At the r2SCAN level, intermetallic Pt6CdAl (P4/mmm, no. 123) (constrained to the Pt6InAl lattice) shows a K0 of 223 GPa.
At the MACE-MPA-0 (machine-learned potential) level, Mg2HfAl (P4/mmm) shows a K0 of 67 GPa.
According to PBEsol, CdGeS2 (P4/mmm, no. 123) has a K0 of 79 GPa.
According to PET-OMat-S (machine-learned potential), intermetallic Hf3Rh4Ni (P4/mmm, no. 123) has a K0 of 179 GPa.
According to PBEsol, MgB2GeO6 (R-3, no. 148) has a K0 of 162 GPa.
At the HSE06 level, Lu3O (lutetium oxide) (P6_3/mcm, no. 193) shows a K0 of 73 GPa.
At the MEAM (force field) level, CoFe2Ni5 (Cmmm) shows a K0 of 193 GPa.
According to WC, intermetallic Cr3Au (Pm-3n, no. 223) has a K0 of 264 GPa.
According to PET-OMat-S (machine-learned potential), intermetallic ScTiCu (P4/nmm, no. 129) has a K0 of 91 GPa.
According to MACE-MPA-0 (machine-learned potential), CaNi2AlAs (I-4m2) has a K0 of 78 GPa.
At the PBEsol level, Rb2TlAs (Amm2) shows a K0 of 15 GPa.
According to PET-OMat-S+D3(BJ) (machine-learned potential), ZrPt2S2Se4 (Cm, no. 8) has a K0 of 45 GPa.
According to HSE06, NaTlO (sodium thallium oxide) (Pmmn, no. 59) (remark: doubtful: it relaxed to a cell whose proportions differ from the given one's by over 8%) has a K0 of 19 GPa.
According to SevenNet-0 (machine-learned potential), intermetallic RuCoCu2Al6 (P3m1, no. 156) has a K0 of 121 GPa.
At the SevenNet-0 (machine-learned potential) level, Ca4V3O10 (I4/mmm) shows a K0 of 138 GPa.
At the r2SCAN level, W2RuCu (P4/mmm) shows a K0 of 286 GPa.
At the PBEsol level, intermetallic BaMgAg (P4/nmm, no. 129) shows a K0 of 25 GPa.
At the r2SCAN level, intermetallic WCo2Ni (P4/mmm, no. 123) shows a K0 of 292 GPa.
According to PBEsol, Cd3STe2 (Imm2, no. 44) has a K0 of 47 GPa.
According to HISS, V6SnSb (vanadium tin antimonide) (Pm-3, no. 200) has a K0 of 205 GPa.
According to EAM (force field), intermetallic Ti2Ni2Au (P4/mbm, no. 127) has a K0 of 120 GPa.
At the MACE-MPA-0 (machine-learned potential) level, TiV2Ga3 (Cmmm) shows a K0 of 137 GPa.
At the PET-OMat-S (machine-learned potential) level, intermetallic NiAgRh5 (R3m, no. 160) shows a K0 of 201 GPa.
At the MACE-MPA-0 (machine-learned potential) level, LiLuPdGe (F-43m) shows a K0 of 102 GPa.
At the PET-OMat-S (machine-learned potential) level, intermetallic TaW2Mo5 (P4/mmm, no. 123) shows a K0 of 255 GPa.
According to SevenNet-l3i5 (machine-learned potential), BaNbO3 (barium niobium oxide) (P6_3/mmc, no. 194) has a K0 of 137 GPa.
At the PBEsol level, intermetallic AgGa5 (I4/mcm, no. 140) shows a K0 of 67 GPa.
According to PBEsol, NaLi2Rh3Se6 (sodium lithium rhodium selenide) (R-3, no. 148) has a K0 of 61 GPa.
According to PET-MAD-S 1.6 (machine-learned potential), Zn2GaAl (C2/m) has a K0 of 69 GPa.
According to MACE-MPA-0 (machine-learned potential), CuBiO2 (copper bismuth oxide) (P6_3/mmc, no. 194) has a K0 of 84 GPa.
At the PBEsol level, HfPtGe (hafnium platinum germanide) (P6_3mc, no. 186) shows a K0 of 160 GPa.
At the r2SCAN level, intermetallic SrPd5 (F-43m, no. 216) shows a K0 of 118 GPa.